## arsenic trioxide (P-3m1)
r2SCAN results
hole conductivity effective mass (directional harmonic mean): 0.822 m₀

## ordered NaTa0.5Nb0.5Se3 (R3)
PBE results
hole conductivity effective mass (directional harmonic mean): 0.695 m₀

## ordered Sc0.5In0.25Al0.25N (Cmmm)
PBE results
hole conductivity effective mass (directional harmonic mean): 0.291 m₀

## AlInGa2O6 (R3), on the lattice of ScInGa2O6
LDA results
remark: doubtful
hole conductivity effective mass (directional harmonic mean): 1.716 m₀

## Mg2PBr (R3m)
r2SCAN+D3(BJ) results
remark: doubtful
hole conductivity effective mass (directional harmonic mean): 0.483 m₀

## KLaSn2O6 (P4/mmm)
r2SCAN results
remark: doubtful
hole conductivity effective mass (directional harmonic mean): 1.953 m₀

## Ga5AlAs6 (Cm), (001)-plane biaxial strain: +0.75%
PBE results
remark: doubtful: the gap is so narrow that the bands may be inverted
hole conductivity effective mass (directional harmonic mean): 0.053 m₀

## Sn3SSe5, atomically thin sheet
PBEsol results
hole conductivity effective mass (directional harmonic mean): 0.391 m₀

## Li2VNbO6 (Amm2)
PBE results
remark: doubtful
hole conductivity effective mass (directional harmonic mean): 3.147 m₀

## GeSi2N4 (Pm), (001)-plane biaxial strain: -0.8%
PBE results
hole conductivity effective mass (directional harmonic mean): 1.245 m₀
energy difference ΔE with respect to the unstrained lattice: 1.906 meV per atom
mean in-plane stress (negative in compression): -3.273 GPa

## ordered In0.5Al1.5O3 (R3), under biaxial strain of +1.5% in the (10-10) plane, other dimensions fixed
PBE results
remark: doubtful
hole conductivity effective mass (directional harmonic mean): 1.721 m₀

## cubic Sc2O3 (Ia-3), +3.38% shear strain between [001] and [110]
PBE results
hole conductivity effective mass (directional harmonic mean): 1.691 m₀
energy difference ΔE with respect to the unstrained lattice: 3.630 meV per atom
shear stress: 2.842 GPa

## SnCSi2O8 (P3m1)
PBE results
remark: doubtful
hole conductivity effective mass (directional harmonic mean): 2.065 m₀

## ordered Ba0.5Sr0.5Bi2O6 (P2/m)
PBEsol results
remark: doubtful
hole conductivity effective mass (directional harmonic mean): 4.737 m₀

## La2ScBiO6 (Fm-3m)
LAK results
hole conductivity effective mass (directional harmonic mean): 0.600 m₀

## corundum-type indium oxide, (0001)-plane biaxial strain: -0.8%
PBEsol results
remark: doubtful
hole conductivity effective mass (directional harmonic mean): 1.605 m₀

## antifluorite sodium selenide, under biaxial strain of +2% in the (110) plane, other dimensions fixed
PBEsol+SOC results
hole conductivity effective mass (directional harmonic mean): 0.731 m₀

## ordered In0.2Ga0.8N (R3m), strained +1.5% in shear between [11-20] and [1-100]
PBE results
hole conductivity effective mass (directional harmonic mean): 0.346 m₀
energy difference ΔE with respect to the unstrained lattice: 0.871 meV per atom
shear stress: 1.481 GPa

## ordered Hf0.25Zr0.25Ti0.5O2 (Pmmm), (001)-plane biaxial strain: -1%
r2SCAN results
hole conductivity effective mass (directional harmonic mean): 2.335 m₀
energy difference ΔE with respect to the unstrained lattice: 4.400 meV per atom
mean in-plane stress (negative in compression): -6.202 GPa

## SiWO5 (Pm), +1.5% biaxial strain in the (001) plane
GLLB-SC results
remark: doubtful
hole conductivity effective mass (directional harmonic mean): 4.387 m₀

## ordered Ga1.5Al0.5O3 (R3)
PBE results
hole conductivity effective mass (directional harmonic mean): 1.545 m₀

## Cd6SeSTe4 (P3), uniaxial [1-100] strain of +2.4%
PBE results
hole conductivity effective mass (directional harmonic mean): 0.160 m₀

## hafnium germanate (P-421m)
AM05 results
hole conductivity effective mass (directional harmonic mean): 1.895 m₀

## Ba2LuNbO6 (P4/mmm), under 6 GPa
PBE results
remark: doubtful: the gap is so narrow that the bands may be inverted
hole conductivity effective mass (directional harmonic mean): 0.682 m₀

## Tl2ClBr (R-3m)
PBEsol results
remark: doubtful
hole conductivity effective mass (directional harmonic mean): 0.374 m₀

## ordered In0.75Al0.25N (Pm), uniaxial [100] strain of +1%
r2SCAN results
hole conductivity effective mass (directional harmonic mean): 0.268 m₀
energy difference ΔE with respect to the unstrained lattice: 0.954 meV per atom
tension-positive uniaxial stress: 2.305 GPa

## SrTiN2 (P4/nmm), under 5 GPa
r2SCAN results
remark: doubtful
hole conductivity effective mass (directional harmonic mean): 0.415 m₀

## ordered Ga0.75Al0.25P0.25As0.75 (Cm), under biaxial strain of +2.4% in the (010) plane, other dimensions fixed
GLLB-SC results
hole conductivity effective mass (directional harmonic mean): 0.167 m₀

## AuGaZr2O6 (Pmm2)
PBEsol results
remark: doubtful
hole conductivity effective mass (directional harmonic mean): 2.319 m₀

## BaSrTi2O6 (Cm), +5.4% shear strain between [100] and [010]
PBE results
remark: doubtful
hole conductivity effective mass (directional harmonic mean): 1.276 m₀

## ordered Ge0.5Sn0.5Si2N4 (P1)
GFN1-xTB (tight binding) results
remark: doubtful
hole conductivity effective mass (directional harmonic mean): 3.896 m₀

## LaLuTa2S8 (Cm), using the LaScTa2S8 cell parameters
PBE results
hole conductivity effective mass (directional harmonic mean): 2.018 m₀